At the DFT (r2SCAN) level, MnCoCuZn in #216 shows a ħω_p (intraband, unscreened) of 6.39 eV, a first (lowest) plasmon energy of 14.39 eV, a plasmonic figure of merit −ε′/ε″ at 633 nm of 0.39, a total solar absorptance of an opaque surface of 38 %, a luminous transmittance of a 10 nm thick film of 29 % and an average interband ε₂ between 800 and 2500 nm of 15.
According to DFT (r2SCAN), ordered ZrTa0.5Nb0.5Ge in #71 has a ħω_p (intraband, unscreened) of 4.34 eV, a minimum unscreened plasma energy over polarizations of 3.49 eV, a first (lowest) plasmon energy of 18.55 eV, a total solar absorptance of an opaque surface of 43 %, a luminous transmittance of a 10 nm thick film of 20 % and a width of the energy range where the principal components of Re ε differ in sign of 0.00 eV.
At the DFT (r2SCAN) level, Mg6HgCd2 in P-62m shows a ħω_p (intraband, unscreened) of 5.51 eV, a minimum unscreened plasma energy over polarizations of 5.30 eV, a first (lowest) plasmon energy of 10.15 eV, a plasmonic figure of merit −ε′/ε″ at 633 nm of 1.5, a total solar absorptance of an opaque surface of 18 % and a luminous transmittance of a 10 nm thick film of 16 %.
According to DFT (r2SCAN), PrPtSb in #186 has a ħω_p (intraband, unscreened) of 2.30 eV, a minimum unscreened plasma energy over polarizations of 1.64 eV, a first (lowest) plasmon energy of 13.62 eV, a total solar absorptance of an opaque surface of 51 %, a luminous transmittance of a 10 nm thick film of 30 % and a width of the energy range where the principal components of Re ε differ in sign of 0.00 eV.
According to DFT (r2SCAN), Li2Ca3N6 in #51 has a ħω_p (intraband, unscreened) of 2.09 eV, a minimum unscreened plasma energy over polarizations of 1.25 eV, a first (lowest) plasmon energy of 3.82 eV, a transparency window width above the plasmon energy of 1.55 eV, a plasmonic figure of merit −ε′/ε″ at 633 nm of 0.93 and a total solar absorptance of an opaque surface of 52 %.
According to DFT (r2SCAN), VRu2Pt in #123 has a ħω_p (intraband, unscreened) of 5.92 eV, a minimum unscreened plasma energy over polarizations of 5.30 eV, a first (lowest) plasmon energy of 12.32 eV, a plasmonic figure of merit −ε′/ε″ at 633 nm of 0.06, a total solar absorptance of an opaque surface of 29 % and a luminous transmittance of a 10 nm thick film of 7 %.
According to DFT (r2SCAN), La2Rh3CuSn4 in #115 has a ħω_p (intraband, unscreened) of 4.22 eV, a minimum unscreened plasma energy over polarizations of 2.75 eV, a first (lowest) plasmon energy of 13.28 eV, a plasmonic figure of merit −ε′/ε″ at 633 nm of 0.17, a total solar absorptance of an opaque surface of 42 % and a luminous transmittance of a 10 nm thick film of 37 %.
At the DFT (r2SCAN) level, La4Rh3 in #166 shows a ħω_p (intraband, unscreened) of 3.20 eV, a minimum unscreened plasma energy over polarizations of 2.75 eV, a first (lowest) plasmon energy of 11.04 eV, a total solar absorptance of an opaque surface of 45 %, a luminous transmittance of a 10 nm thick film of 26 % and a width of the energy range where the principal components of Re ε differ in sign of 0.00 eV.